Calculated properties

Compound	System	Method	Remark	Result
bare Cu(111) surface	reaction [C6H6N]* + Si(NCO)4 → NCO* + [C6H6N]Si(NCO)3 at a full inhibitor layer of aniline (bound by aniline → C6H6N* + ½ H2; 5.4 per nm²), 1.48 nm² surface unit cell	optB88-vdW//r2SCAN+rVV10	not checked against measurements; a surface atom is drawn up, over an unknown barrier	reaction energy to the adsorbed products, relative to the separated reactants 0.32 eV
hydroxylated (0001) face of hexagonal wurtzite ZnO with OH in bridging positions at 5.6 groups per nm²	reaction O-H* + Hf(NEtMe)4 → O-Hf(NEtMe)3* + HNEtMe (Hf(NEtMe)4 = tetrakis(ethylmethylamido)hafnium), 1.08 nm² surface unit cell	HSE06-D3(BJ)//r2SCAN+rVV10	r2SCAN+rVV10 missed its lab check on barriers; crowded by its periodic images; includes a rearrangement of the surface; other bonds change too; the polar slab has an unscreened field	transition-state energy relative to the adsorbed state 0.62 eV
non-crystalline Al2O3 with 7.2 surface OH groups per square nanometer	reaction O-H* + WCl5 → O-WCl4* + HCl at a full inhibitor layer of acetylacetone (enol) (bound by Hacac + OH* → C5H7O2* + H2O; 3.6 per nm²), less one molecule per cell,, at a gas pressure of 10 Pa, in a 1.11 nm² simulation cell	transition-state theory on r2SCAN+rVV10	not checked against measurements; a product has no bond to the surface, and might desorb; a surface atom is drawn up, over an unknown barrier; from a constrained structure, not a true saddle; one patch of a glass that a learned potential made; the slab has a lower form; the top may be a constrained point on the way into the layer; with estimated vibrations	log10 of net reaction events per site per second at 250 °C, disregarding competing reactions 4.0; log10 of net reaction events per site per second at 400 °C, disregarding competing reactions 3.6; log10 of net reaction events per site per second at 550 °C, disregarding competing reactions 2.9
distorted cubic TaN(100), bare	tetrakis(dimethylamido)hafnium adsorbed on a full inhibitor layer of aniline (bound by aniline → C6H6N* + ½ H2; 3.9 per nm²), 1.54 nm² surface unit cell	r2SCAN+rVV10	not checked against measurements; its electronic state is in doubt; the ideal slab's distortion is peculiar to this cell	molecular adsorption energy, E(surface + molecule) − E(surface) − E(molecule) -0.82 eV
non-crystalline HfO2 with 6.7 surface OH groups per square nanometer	reaction [C4H9S]* + LaCp3 → C5H5* + [C4H9S]La(C5H5)2* (LaCp3 = tris(cyclopentadienyl)lanthanum) at a full inhibitor layer of butanethiol (bound by BuSH + OH* → C4H9S* + H2O; 3.3 per nm²), 1.19 nm² surface unit cell	r2SCAN+rVV10	an unconfirmed saddle; one patch of a glass that a learned potential made	reacting La-S distance at the transition state 2.97 angstrom; reacting C-Hf distance at the transition state 3.23 angstrom; rTS(La–C), shortest of 5 reacting contacts 2.83 angstrom; d(La–C)_TS, longest of 5 reacting pairs 2.93 angstrom; reacting S-Hf distance at the transition state 3.96 angstrom
bare W(110)	tris(methylcyclopentadienyl)yttrium adsorbed on a full inhibitor layer of (dimethylamino)trimethylsilane (bound by SiMe3(NMe2) → SiC5H14N* + ½ H2; 2.0 per nm²), 1.48 nm² cell, gas at 10 Pa	transition-state theory on optB88-vdW//r2SCAN+rVV10	not checked against measurements; with estimated vibrations	log₁₀ of the equilibrium fractional surface coverage of the undissociated molecule at 250 °C, reactions excluded -4.5
disordered RuO2 layer on Ru(0001), with 3.8 OH per nm² (a model of ruthenium's native oxide)	reaction O-H* + Ru(tmm)(CO)3 → O-Ru(CO)3(tmm·H)* (Ru(tmm)(CO)3 = tricarbonyl(trimethylenemethane)ruthenium) at a full inhibitor layer of butylphosphonic acid (bound by BuPO3H2 + OH* → PC4H10O3* + H2O; 3.8 per nm²), less one molecule per cell,, 1.57 nm² cell	rev-vdW-DF2//r2SCAN+rVV10	not checked against measurements; a surface atom is drawn up, over an unknown barrier; from a constrained structure, not a true saddle; its electronic state is in doubt; one patch of a glass that a learned potential made; the reference layer relaxed to a lower form	transition-state energy relative to the separated reactants 3.04 eV; transition-state energy relative to the adsorbed state 3.55 eV; ETS(inhibited) − ETS(uninhibited), each at its best site 2.94 eV
Cl-terminated α-cristobalite SiO2(101) (4.9 Cl/nm²)	reaction Cl* + Hf(MeCp)2Me(OMe) → Me* + Hf(MeCp)2Cl(OMe) (Hf(MeCp)2Me(OMe) = methoxo(methyl)bis(methylcyclopentadienyl)hafnium), 1.63 nm² surface unit cell	optB88-vdW//r2SCAN+rVV10	not checked against measurements	reaction energy to the adsorbed products, relative to the separated reactants -2.04 eV; overall energy change of reaction from isolated reactants to isolated products -1.28 eV; ΔE_des (gaseous product) 0.76 eV